crystal & symmetry & functional & result \\
\hline
hexagonal Th$_5$SiSb$_3$ & P6$_3$/mcm, no. 193 & PBEsol, quasi-harmonic to first order & direction-averaged linear CTE at 300 K from PBEsol 8.7 10⁻⁶/K; DFT-PBEsol average linear TEC in the range 300–1000 K 9.0 10⁻⁶/K; average Grüneisen parameter at 300 K (PBEsol) 1.60; PBEsol thermal pressure coefficient at 300 K 2.40 MPa/K \\
monoclinic Rb$_2$Hg$_3$Sn$_2$F$_{12}$ & C2/m, no. 12 & hybrid DFT (HSE06) & theoretical minimum direct energy gap 3.49 eV \\